TiSn2S6 [R-3], sheet, 1 layer by LDA -> energy of cleavage 0.2 J/m^2